r2SCAN+rVV10 gives K2Ce2PuSe6 (C2/m, No. 12) a magnetization M of 0.00 μ_B/atom.
r2SCAN predicts that CuNi3Pd2Te8 (R3m, No. 160) has a magnetization M of 0.02 μ_B/atom.
r2SCAN predicts that CaCo2Ga2B (P4/mmm, No. 123) has a magnetization M of 0.00 μ_B/atom.
r2SCAN predicts that Fe2PtCu (I4/mmm) has a magnetization M of 1.64 μ_B/atom.